Computed values

Q: What does PBEsol give for Co3Mn2NiPd2 [P-4m2, no. 115]?
A: The density of states N(E) averaged over approximately E_F ± 0.2 eV is 1.464 states/eV per atom, the electron spin polarization in an energy window around E_F is -28.52 % and the maximum spin magnetic moment on a single atom is 3.132 μ_B.

Q: What does HSE06+D3 give for CTe2 [Pbcn]?
A: The computed lowest direct bandgap is 1.601 eV.

Task: estimate the LDA result for Fe3Ni2Pt [Pmma, no. 51].
Answer: computed band-gap energy 0.00 eV

Q: What does r2SCAN give for Ag5Si [P-62m]?
A: The density of states N(E) averaged over approximately E_F ± 0.2 eV is 0.340 states/eV per atom.

Task: estimate the r2SCAN result for NpPd2Si2 [I4/mmm, no. 139] (remark: not the ground state).
Answer: volume 17.3 Å³/atom

Task: estimate the PBEsol result for Li2SrGeSe4 [I-42m].
Answer: ρ 4.306 g/cm3, mean nearest-neighbour (NN) spacing 2.525 angstrom, lattice parameter along the a axis 6.902 angstrom, c lattice constant 7.934 angstrom and mean distance d_avg of the 8 nearest atoms from the Sr site 3.246 angstrom

Task: estimate the HSE06 result for CuIr [Pm-3m, no. 221].
Answer: magnetic moment per atom 0.57 μ_B/atom

Task: estimate the HSE12 result for SrHOBr [P63mc].
Answer: computed lowest direct bandgap 6.163 eV and reciprocal of the direction-averaged inverse hole effective mass 1.339 m_e

Q: What does r2SCAN give for CTa6 [P-31m, no. 162]?
A: The ΔH_f is -0.09 eV per atom.

Q: What does TASK give for Bi2Se5Tl2 [P-3m1, no. 164]?
A: The computed band-gap energy is 0.00 eV.

Task: estimate the PBEsol result for Co6Ga5Ge [Cmmm, no. 65] (AFM, alternating (001) planes).
Answer: density of states N(E) averaged over approximately E_F ± 0.4 eV 0.637 states/eV per atom, maximum spin magnetic moment on a single atom 0.391 μ_B and energy difference ΔE relative to the calculation started from ferromagnetic (FM) order 6.79 meV per Co atom

Q: What does MACE-MPA-0 (machine-learned potential) give for Co4SiV3 [Pmmm, no. 47] (remark: doubtful: it relaxed to a cell whose proportions differ from the given one's by over 8%)?
A: The lowest optical phonon frequency at Γ (imaginary shown as negative) is -116.0 cm^-1.

Q: What does r2SCAN give for cubic perovskite CuLaO3 (P = 8 GPa)?
A: The lattice parameter along the a axis is 3.792 angstrom, the ρ is 7.626 g/cm3, the mean nearest-neighbour (NN) spacing is 2.053 angstrom, the min. Cu–1NN distance is 1.896 angstrom, the longest Cu bond length in the first coordination shell is 1.896 angstrom and the volume change is -3.742 %.

Q: What does PBEsol give for Sn2Te [P63/mmc]?
A: The elastic constant C44 is 32.03 GPa and the Hill-averaged Poisson ratio is 0.382.

Task: estimate the LDA result for CsHBr2 [I4/mcm].
Answer: volume 30.9 Å³/atom

Q: What does LDA give for MoOsTa2 [Fm-3m, no. 225]?
A: The ΔH_f is -0.37 eV per atom.

Q: What does PET-OMat-S (machine-learned potential) give for CSi2Sn [Pmm2, no. 25] (P = 4.5 GPa)?
A: The volume is 16.5 Å³/atom.

Task: estimate the r2SCAN result for CoMg5S6 [C2/m, no. 12].
Answer: mean distance d_avg of the 6 nearest atoms from the Co site 2.522 angstrom

Task: estimate the PBEsol+DMFT result for GeOTi3 [Cmcm, no. 63].
Answer: largest screened d-shell local moment in the paramagnetic phase 0.134 μ_B, max. instantaneous d moment 1.621 μ_B and quasiparticle mass enhancement 1.232

As measured, unstrained CuGaSe2 (chalcopyrite, I-42d) has a band gap of 1.63 eV (298 K, one of two listed values).
Q: What does r²SCAN0 give for chalcopyrite copper gallium selenide (sheared by +1.2% between the [110] and [001] axes)?
A: The computed band-gap energy is 2.22 eV.

Task: estimate the PET-MAD-S 1.6 (machine-learned potential) result for ordered Li0.5Na0.5AlSe2 [I-42m, no. 121] (in the LiAgAl2Se4 lattice).
Answer: shear modulus (VRH average) 13.06 GPa, Young's modulus (Voigt–Reuss–Hill average) 35.88 GPa, elastic constant C11 63.07 GPa, elastic constant C12 47.33 GPa, elastic constant C13 35.66 GPa and elastic constant C33 63.84 GPa

Q: What does AM05 give for Mn3FeZn2Al2 [Fmmm] (remark: doubtful: it includes the strain energy of another functional's geometry)?
A: The ΔH_f is -0.09 eV per atom.

Task: estimate the HSE06 result for MgNi2Te3 [P6_322, no. 182] (+0.8% (0001) biaxial strain).
Answer: computed band-gap energy 0.00 eV

Q: What does PBEsol give for O12Sc6Te [R-3, no. 148] (P = 12 GPa) (remark: doubtful: two programs disagree under PBEsol)?
A: The imaginary refractive index (193 nm) is 1.103.

Q: What does WC give for In4GaAs5 [I-4] (remark: doubtful: it includes the strain energy of another functional's geometry)?
A: The ΔH_f is -0.21 eV per atom.

Task: estimate the PBEsol result for Au7V5 [C2/m, no. 12].
Answer: density of states N(E) averaged over approximately E_F ± 0.4 eV 1.014 states/eV per atom, electron spin polarization in an energy window around E_F 15.01 % and maximum spin magnetic moment on a single atom 1.521 μ_B

Q: What does PBEsol give for Al5Ir6Si [Cmmm, no. 65] (in the Co6Al5Si lattice)?
A: The computed band-gap energy is 0.00 eV.

Task: estimate the GAM result for GeLiNbRu [F-43m, no. 216] (in the LiNbRuSi lattice).
Answer: shear modulus (VRH average) 106.1 GPa, Young's modulus (Voigt–Reuss–Hill average) 273.4 GPa, elastic constant C11 303.0 GPa, elastic constant C12 172.6 GPa and elastic constant C44 146.9 GPa

Task: estimate the r2SCAN result for Cd3Hg2Se4Te [R3m].
Answer: ρ 6.471 g/cm3, mean nearest-neighbour (NN) spacing 2.675 angstrom, lattice parameter along the a axis 4.413 angstrom, c lattice constant 53.95 angstrom and mean distance d_avg of the 4 nearest atoms from the Hg site 2.708 angstrom

Q: What does r2SCAN give for Co2InY [Pmma, no. 51]?
A: The lattice parameter along the a axis is 4.979 angstrom, the unit-cell parameter b is 4.009 angstrom, the c lattice constant is 7.276 angstrom, the ρ is 7.355 g/cm3 and the mean nearest-neighbour (NN) spacing is 2.597 angstrom.

Task: estimate the r²SCAN0 result for PbAs2O6 [P-31m].
Answer: computed band-gap energy 4.98 eV

Task: estimate the PBEsol result for Co10Mn8NiPd [I4/mmm, no. 139] (P = 5 GPa).
Answer: volume change -2.235 %